Crystal; Space group; System; Method; Remark; Result
aqueous [FeCl3(OH)(H2O)]⁻; -; trigonal bipyramidal, sextet; B3LYP-D4/C-PCM with no outer waters; -; "shortest bond length from Fe to Cl 2.293 Å; longest bond length from Fe to Cl 2.317 Å; bond length from Fe to hydroxide 1.867 Å; bond length from Fe to water 2.377 Å"
low quartz (SiO₂); -; P-S pair (P_Si–S_O), charge 0, spin 1/2, about C1 symmetry, nucleus: Si with 4 O at 1.61 to 1.63 Å, 3.09 Å from the atom with the most spin; DD-PBE0 on HSE06 geometries; "this charge is never the stable one; the isotropic part lacks core polarization"; "isotropic ²⁹Si hyperfine coupling a -14.6 MHz; axial ²⁹Si hyperfine coupling b (A∥ = a + 2b) -0.97 MHz"
(0001) face of beta-Si₃N₄ carrying 6.0 NH₂ and 6.0 NH groups per square nanometer; -; "etch step (*N)2(*NH)SiF + HF(g) + H2O(g) → (*N)2SiF2···*NH2 + H2O(g) (HF adding across the Si-N back bond (to *NH), with H2O as the proton's relay; biaxially strained by -2%), simulation box with 1.44 nm² in-plane area"; rev-vdW-DF2//r2SCAN+rVV10; not checked against measurements; co-adsorption energy of both molecules before reaction (negative if bound) -1.28 eV
alpha-Ge; -; Al-O pair (Al_Ge–Oᵢ), at the experimental lattice constant, q = -1, point group Cs; r2SCAN meta-GGA; -; "bond length Al-O (at the defect, 64-site cell, one k-point) 1.696 Å; net spin moment 0 μB"
amorphous gallium zinc oxide with an atomic Ga:Zn ratio of 1:1; -; O atom (bonded to 1 Ga and 3 Zn at 1.82 to 2.25 Å), quenched sample no. 7, free of defects; HSE06 on r2SCAN geometries; "such values missed their lab check; a learned potential made the glass"; quadrupole coupling C_Q of ¹⁷O -3.67 MHz
clean Mo(110) surface; -; "C atom (bonded to H and 2 C, and to Mo of the surface; C-C 1.43 to 1.45 Å, C-surface Mo 2.20 Å; one of 2 alike) of intact adsorbed SiPh(OMe)3, at a coverage of 0.65/nm²"; r2SCAN ΔSCF on r2SCAN+rVV10 geometries; not checked against measurements; "core-level C 1s binding-energy shift (relative to C bonded to H and 2 C in gaseous SiPh(OMe)3, C-C 1.39 Å, the lower in binding energy of 2 such, after adding the adsorbate-free surface's work function) -1.56 eV; initial-state part of the C 1s shift (relative to C bonded to H and 2 C in gaseous SiPh(OMe)3, C-C 1.39 Å, the lower in binding energy of 2 such, after adding the adsorbate-free surface's work function) 1.20 eV; final-state (screening) part of the C 1s shift (relative to C bonded to H and 2 C in gaseous SiPh(OMe)3, C-C 1.39 Å, the lower in binding energy of 2 such, after adding the adsorbate-free surface's work function) -2.76 eV"
the reaction Ru(dmpd)2* → Ru(CH3C(CH2)CHC(CH2)CH2)(dmpd)* + H* on Ru(10-15) precovered with 5.9 CO per nm²; -; 1.69 nm² cell, dmpd: 2,4-dimethylpentadienyl; optB88-vdW//rev-vdW-DF2; "the same calculation in rev-vdW-DF2 missed its lab check on clean surfaces' barriers; any barrier to entering the layer is left out"; energy of the transition state relative to the gas-phase reactant -2.93 eV
the reaction Al(EtCp)(CH3)2* → Al(EtCp)(CH3)* + CH3* on Al/Ru-terminated RuAl(110); -; -; r2SCAN+rVV10//rev-vdW-DF2; "the same calculation in rev-vdW-DF2 missed its lab check; an adsorbate's ring lies on the surface, and has nearly left its metal; the slab's lower magnetic state isn't used"; activation barrier from the adsorbed reactant 0.05 eV
cubic In₃AlAs₄; P4̄3m; Li interstitial, chemically ordered alloy; HSE06 hybrid DFT; "a lower state may be missing; this method missed its lab check"; "highest stable charge 1 e; lowest stable charge 0.00 e"
[Bi(C₆H₄O₂)₂]− in water; -; "distorted seesaw, singlet, ligand bound by 4 phenolic O; ligand, in any protonation state: catecholate"; ωB97M-V/SMD//B3LYP-D4 with no outer waters; -; "HOMO energy -7.433 eV; LUMO energy (may be a diffuse state) 0.753 eV; continuum solvation energy -255.4 kJ/mol; dipole moment (about the center of mass) 7.54 D"
cubic Zn₄SeS₃; P4̄3m; O interstitial, chemically ordered alloy; DD-RSH-CAM; "a lower state may be missing; this method missed its lab check on levels"; "zero phonon line (electron capture at charge +1) 2.99 eV; relaxation energy (electron capture at charge +1) 0.70 eV; mean phonon energy (electron capture at charge +1) 69 meV; lower bound on the Huang Rhys factor (electron capture at charge +1) 10.2; classical barrier to nonradiative capture (electron capture at charge +1) 1.87 eV; emission peak if radiative (electron capture at charge +1) 2.29 eV"
reactant adduct in the vapor-phase protolysis step Ga(C₂H₅)₂(NH₂) + NH₃ → Ga(C₂H₅)(NH₂)₂ + C₂H₆; -; in the singlet electronic state; r2SCAN-D4//ωB97X-D3(BJ); not checked against measurements; enthalpy at 298 K relative to the separated reactants -59.5 kJ/mol
cubic GaAl₃P₄; P4̄3m; Cu replacing Ga, chemically ordered alloy; HSE06 hybrid DFT; this method missed its lab check on levels; emission width at 300 K (hole capture at charge -2) 0.25 eV
wurtzite AlN; P6₃mc; Y-N pair (Y_Al–Nᵢ), charge 0, spin 1/2, about Cs symmetry, nucleus: N with 1 N at 1.34 Å, 2 Al at 1.79 to 1.91 Å and 1 Y at 2.29 Å, part of the defect and with the most spin, mean of 2 alike; HSE06 hybrid DFT; -; "isotropic ¹⁴N hyperfine coupling a 11.7 MHz; axial ¹⁴N hyperfine coupling b (A∥ = a + 2b) 21.2 MHz; quadrupole coupling eQVzz/h of ¹⁴N -4.30 MHz; field-gradient asymmetry η 0.39; net spin on the atom (in its Voronoi cell) 0.397 electrons; net s spin on the atom (in its PAW sphere) 0.009 electrons"
AlH2(N(CH3)3) adsorbed on Al-terminated D023-ZrAl3(110); -; -; rev-vdW-DF2; this method missed its lab check; formation energy (against Al(s), CH4(g), NH3(g) and H2(g)) 1.06 eV
amorphous InGaZnO_x (In/Ga/Zn molar ratio 2/3/1); -; In atom (bonded to 6 O at 2.09 to 2.45 Å), quenched sample no. 5, free of defects; r2SCAN meta-GGA; "such values missed their lab check, which had only other elements; a learned potential made the glass"; "quadrupole coupling C_Q of ¹¹⁵In 271 MHz; field-gradient asymmetry η 0.64"
Mg substituting for Ti at the (113) twin boundary in C54 TiSi2; -; one solute atom per 0.72 nm², with a the shortest axis and c the longest; DFT (PBEsol); not checked against measurements; segregation energy from a substitutional site in bulk TiSi2 (negative if bound) (most stable site) -1.33 eV
all-amorphous HfO₂-on-InGaZnO₄ stack; -; "Ga atom (bonded to 4 O at 1.82 to 1.88 Å; 2.7 Å from the defect's centre; 5.8 Å into the amorphous InGaZnO4 from the other interface) at an O vacancy (charge +2; 6.5 Å into the amorphous InGaZnO4 from the interface) in a stack"; r2SCAN ΔSCF on HSE06 geometries; "atoms' shifts narrowly missed their lab check; one small model of the interface"; core-level Ga 2p binding-energy shift (relative to the mean line inside the amorphous InGaZnO4 without the defect) 0.78 eV
otherwise hydrogen-terminated Si(001) 2x1 surface with non-rebonded SB-type steps; -; "reaction BH2* + H* → BH* + H2(g) (elimination from an adsorbed fragment; the group's H leaves with the other site's H) at two neighbouring atoms of a step's edge (Si-BH2 and Si-H), slab model with a 4.73 nm² lateral cell"; rev-vdW-DF2//r2SCAN+rVV10; "not checked against measurements; a spin crossing wasn't calculated"; activation barrier 2.39 eV
2H-phase MoTe₂ (P63/mmc) with 1% Se-for-Te substitution (dopant concentration 2.6×10²⁰ cm⁻³); -; bulk layered host at its undoped r2SCAN+rVV10 lattice constants, regularly spaced neutral dopants, without spin-orbit effects; TASK on r2SCAN+rVV10 geometries; not checked against measurements; "band velocity relative to the undoped band's (corrected for the array's band folding, conduction band, at the level that one electron per dopant would reach) 0.99; spectral weight kept by the unfolded band (conduction band, at the level that one electron per dopant would reach) 99 %; share of the band on Se (conduction band, at the level that one electron per dopant would reach) 0.1 %; share of the band on the replaced atom before doping (conduction band, at the level that one electron per dopant would reach) 0.2 %"
t-ZrO₂ (110) slab in vacuum (P42/nmc, 6 cation layers); -; 3.6 × 3.6 × 5.2 Å cell setting, each surface with 1 × (2 N in place of 3 O) per 26 Å² cell; r2SCAN+rVV10; "not checked against measurements; it may have no barrier to the lower form; only metastable"; "effective coordination number in cation layer 1 (counted from the surface, mean of both faces) 4.9; effective coordination number in cation layer 2 (counted from the surface, mean of both faces) 6.2; effective coordination number in cation layer 3 (counted from the surface, mean of both faces) 6.6"
fluorinated (1̄11) facet of m-HfO₂ carrying 18.3 F per square nanometre; -; "reaction Hf* + 4 F* + 2 CH3OH(g) → Hf vacancy + HfF2(OCH3)2(g) + 2 HF(g) at a top Hf atom (originally bonded to 6 F; already out on the surface, 6.3 Å from its lattice site), rebuilt surface, 1.31 nm² simulation cell"; rev-vdW-DF2//r2SCAN+rVV10; "r2SCAN+rVV10 missed its lab check on which materials etch; the surface has many rebuilt forms, and lower ones may exist; the surface is metastable, as it has a lower form"; overall reaction energy per atom removed 2.77 eV
polar orthorhombic (Pca21) HfO₂ with Ba on 6.25% of the cation sites and Mo on 6.25% of the cation sites; -; fully relaxed, one Hf₂₈Ba₂Mo₂O₆₄ SQS, uniform switching through the tetragonal P4_2/nmc structure; r2SCAN+rVV10; "this method missed its lab check; the tetragonal structure is distorted; real films switch at far lower fields"; "intrinsic coercive field from the path's steepest slope (forward) 9.9 MV/cm; intrinsic coercive field from the path's steepest slope (backward) 10.9 MV/cm"
Hf(CH3O)(MeCp)(CH3) adsorbed on Si-terminated HfSi(210) (axes b < c < a); -; -; rev-vdW-DF2; -; "shortest bond from adsorbate Hf to surface Si 2.67 Å; shortest bond from adsorbate Hf to surface Hf 3.30 Å; shortest bond from adsorbate H to surface Hf 2.27 Å; shortest bond from adsorbate O to surface Hf 2.14 Å; longest Hf-C bond length within the adsorbate 2.57 Å; longest C-C bond length within the adsorbate 1.50 Å"